We ran r²SCAN on L12 TiPd3 (Pm-3m) and found that its net moment is 0.00 μB per atom. We ran r²SCAN on orthorhombic KVO$_3$·H$_2$O (Pnma) and found that its net moment is 0.00 μB per atom. When monoclinic Mg$_2$V$_2$O$_7$ (C2/m) is calculated with r2SCAN+rVV10, the net moment is 0.00 μB per atom. We ran r²SCAN on rhombohedral RaSrO$_2$ (R-3m) and found that its net moment is 0.00 μB per atom. When Sr3MgAl8 (P4/mmm) is calculated with r²SCAN, the net moment is 0.00 μB per atom. We ran r²SCAN on trigonal Ta$_4$Nb$_2$Hg$_3$C$_3$ (P-3m1) and found that its net moment is 0.00 μB per atom. We ran r²SCAN on orthorhombic RbKAl$_2$Si$_2$ (Pmma) and found that its net moment is 0.00 μB per atom. When ThSb2 (P4/nmm) is calculated with GGA-PBE, the net moment is 0.00 μB per atom. When tetragonal Tl$_2$Zn$_3$Se$_4$ (P-4m2) is calculated with r2SCAN+rVV10, the net moment is 0.00 μB per atom. We ran r²SCAN on monoclinic NaGaF$_4$ (C2) and found that its net moment is 0.00 μB per atom. When hexagonal Li$_2$PtSi$_3$ (P6$_3$/mmc) is calculated with r²SCAN, the net moment is 0.00 μB per atom. We ran r²SCAN on Li2PtF6 (P-31m) and found that its net moment is 0.00 μB per atom. When orthorhombic ThRhAs (Pnma) is calculated with r²SCAN, the net moment is 0.00 μB per atom. When monoclinic K$_2$SiSe$_3$ (C2/m) is calculated with r²SCAN, the net moment is 0.00 μB per atom. We ran r²SCAN on cubic Ra$_2$DyNbO$_6$ (Fm-3m) (remark: 4f moments left out) and found that its net moment is 0.00 μB per atom. When Na2LiAlH6 (Fm-3m) is calculated with r²SCAN, the net moment is 0.00 μB per atom.